First-principles data

With r2SCAN, we obtain for Mn2CrS3 (C2/c, monoclinic) a maximum local magnetic moment of 4.19 Bohr magnetons, a volume magnetization μ_0M of 0.00 T and an energy advantage of parallel spin alignment over the best alternative arrangement of -158 meV per magnetic atom.